First-principles data

CrMo (space group Fd-3m); r²SCAN; shear modulus (VRH average): 123.0 GPa; aggregate Young's modulus Y (VRH): 319.9 GPa; C11: 496.6 GPa; C12: 153.0 GPa; C44: 98.07 GPa; polycrystalline Poisson's ratio ν (Hill average): 0.301
Ag3SSe3Ta (space group R3m); PET-OMat-S (machine-learned potential); shear modulus (VRH average): 10.25 GPa; aggregate Young's modulus Y (VRH): 26.52 GPa; C11: 33.40 GPa; C12: 12.75 GPa; C13: 16.88 GPa; C33: 32.70 GPa
N2Sc3 (space group P-3m1); PET-OMAD-S (machine-learned potential); shear modulus (VRH average): 64.76 GPa; aggregate Young's modulus Y (VRH): 165.8 GPa; C11: 272.6 GPa; C12: 68.85 GPa; C13: 53.77 GPa; C33: 235.1 GPa
MoRh2W (space group Pmmm); PET-OMat-S (machine-learned potential); shear modulus (VRH average): 139.8 GPa; aggregate Young's modulus Y (VRH): 357.9 GPa; polycrystalline Poisson's ratio ν (Hill average): 0.279; longitudinal sound velocity v_l (polycrystalline): 5.799 km/s; S-wave velocity of the polycrystalline material: 3.208 km/s; Debye temperature from elastic wave velocities: 433.1 K
HgSSeZn (space group Cm); PET-OMat-S (machine-learned potential); shear modulus (VRH average): 19.88 GPa; aggregate Young's modulus Y (VRH): 52.88 GPa; polycrystalline Poisson's ratio ν (Hill average): 0.330; longitudinal sound velocity v_l (polycrystalline): 3.549 km/s; S-wave velocity of the polycrystalline material: 1.787 km/s; Debye temperature from elastic wave velocities: 203.7 K
SrGeSeO6 (space group P312); GGA-PBEsol; shear modulus (VRH average): 58.31 GPa; aggregate Young's modulus Y (VRH): 149.7 GPa; C11: 261.6 GPa; C12: 106.2 GPa; C13: 55.54 GPa
B2Al3P2As3 (space group R3m); PET-MAD-S 1.6 (machine-learned potential); shear modulus (VRH average): 60.43 GPa; aggregate Young's modulus Y (VRH): 148.5 GPa; C11: 167.2 GPa; C12: 45.57 GPa; C13: 42.97 GPa; C33: 230.5 GPa
Mg2PSb3Si2 (space group C2); SevenNet-l3i5 (machine-learned potential); shear modulus (VRH average): 16.60 GPa; aggregate Young's modulus Y (VRH): 44.69 GPa; highest Γ-point phonon frequency of the simulation cell: 387.8 cm^-1; polycrystalline Poisson's ratio ν (Hill average): 0.346; longitudinal sound velocity v_l (polycrystalline): 4.370 km/s; S-wave velocity of the polycrystalline material: 2.118 km/s
Br4Rb2Se (space group I4/mmm); SevenNet-l3i5 (machine-learned potential); shear modulus (VRH average): 3.81 GPa; aggregate Young's modulus Y (VRH): 9.62 GPa; C11: 12.70 GPa; C12: 2.45 GPa; C13: 4.16 GPa; C33: 13.96 GPa
Cs3O2S2V (space group Imm2); PET-OMat-S (machine-learned potential); shear modulus (VRH average): 5.73 GPa; aggregate Young's modulus Y (VRH): 14.73 GPa; polycrystalline Poisson's ratio ν (Hill average): 0.285; longitudinal sound velocity v_l (polycrystalline): 2.457 km/s; S-wave velocity of the polycrystalline material: 1.347 km/s; Debye temperature from elastic wave velocities: 135.6 K
CoHfPdSi2 (space group I-4m2); PET-OMat-S (machine-learned potential); shear modulus (VRH average): 74.33 GPa; aggregate Young's modulus Y (VRH): 195.0 GPa; C11: 234.5 GPa; C12: 138.3 GPa; C13: 128.6 GPa; C33: 302.1 GPa
Au2InMgZr8 (space group I4/mmm); MACE-MPA-0 (machine-learned potential); shear modulus (VRH average): 34.44 GPa; aggregate Young's modulus Y (VRH): 91.75 GPa; C11: 121.5 GPa; C12: 73.80 GPa; C13: 81.41 GPa; C33: 103.8 GPa
Ag2ZnHfTe4 (space group I-42m); PET-MAD-S 1.6 (machine-learned potential); shear modulus (VRH average): 7.54 GPa; aggregate Young's modulus Y (VRH): 21.46 GPa; C11: 52.96 GPa; C12: 45.41 GPa; C13: 42.29 GPa; C33: 52.38 GPa
AgMg2Sb (space group Fm-3m); LDA; shear modulus (VRH average): 22.84 GPa; aggregate Young's modulus Y (VRH): 61.13 GPa; C11: 100.0 GPa; C12: 44.42 GPa; C44: 20.03 GPa; polycrystalline Poisson's ratio ν (Hill average): 0.338
Ge3PtS4Se2Te2 (space group P1); PET-OMat-S+D3(BJ) (machine-learned potential); shear modulus (VRH average): 12.54 GPa; aggregate Young's modulus Y (VRH): 33.10 GPa; polycrystalline Poisson's ratio ν (Hill average): 0.319
HgS4Te2Zn5 (space group Cm); Stillinger-Weber (force field); shear modulus (VRH average): 29.93 GPa; aggregate Young's modulus Y (VRH): 80.29 GPa; polycrystalline Poisson's ratio ν (Hill average): 0.341; longitudinal sound velocity v_l (polycrystalline): 4.829 km/s; S-wave velocity of the polycrystalline material: 2.370 km/s; Debye temperature from elastic wave velocities: 276.1 K
Au2Ag8InSb (space group C2/m); MACE-MPA-0 (machine-learned potential); shear modulus (VRH average): 18.15 GPa; aggregate Young's modulus Y (VRH): 50.59 GPa; highest Γ-point phonon frequency of the simulation cell: 135.1 cm^-1; excess enthalpy over a mechanical mixture of Cmmm AuAg4In and Cmmm AuAg4Sb: 2.632 meV/atom; polycrystalline Poisson's ratio ν (Hill average): 0.393; longitudinal sound velocity v_l (polycrystalline): 3.079 km/s
Ti2Zn (space group P-62m); PET-OMat-S (machine-learned potential) (remark: doubtful: the cell is unstable against strain in DFT); shear modulus (VRH average): 23.59 GPa; aggregate Young's modulus Y (VRH): 65.51 GPa; C11: 110.8 GPa; C12: 84.98 GPa; C13: 85.77 GPa; C33: 160.4 GPa
As3Ga2In2Sb (space group Amm2); GGA-PBEsol; shear modulus (VRH average): 29.55 GPa; aggregate Young's modulus Y (VRH): 75.49 GPa; polycrystalline Poisson's ratio ν (Hill average): 0.277; Vickers hardness (empirical model): 4.462 GPa; longitudinal sound velocity v_l (polycrystalline): 4.164 km/s; S-wave velocity of the polycrystalline material: 2.312 km/s
Cu2GaS4Tl (space group I-42m); MACE-MPA-0 (machine-learned potential); shear modulus (VRH average): 23.58 GPa; aggregate Young's modulus Y (VRH): 62.72 GPa; C11: 84.18 GPa; C12: 53.02 GPa; C13: 51.41 GPa; C33: 75.04 GPa
ZnSiN2 (space group R-3m); PET-OMAD-S+D3(BJ) (machine-learned potential); shear modulus (VRH average): 120.6 GPa; aggregate Young's modulus Y (VRH): 314.2 GPa; C11: 545.4 GPa; C12: 146.1 GPa; C13: 113.5 GPa; C33: 550.1 GPa
Ti4WC4 (space group I4/m); GFN1-xTB (tight binding); shear modulus (VRH average): 127.3 GPa; aggregate Young's modulus Y (VRH): 327.3 GPa; C11: 457.1 GPa; C12: 150.4 GPa; C13: 162.8 GPa; C33: 426.8 GPa
IrO4W (space group I4_1md); MACE-MPA-0 (machine-learned potential); shear modulus (VRH average): 74.14 GPa; aggregate Young's modulus Y (VRH): 201.1 GPa; C11: 395.1 GPa; C12: 86.84 GPa; C13: 190.8 GPa; C33: 391.4 GPa
Bi4O4S3 (space group Amm2); SevenNet-l3i5 (machine-learned potential); shear modulus (VRH average): 22.69 GPa; aggregate Young's modulus Y (VRH): 61.81 GPa; polycrystalline Poisson's ratio ν (Hill average): 0.362; longitudinal sound velocity v_l (polycrystalline): 3.625 km/s; S-wave velocity of the polycrystalline material: 1.687 km/s; Debye temperature from elastic wave velocities: 212.5 K